When the (010) surface of VCrAs2 [Pmc21] (6.2 Å film) is calculated with LDA, the work function is 3.6 eV.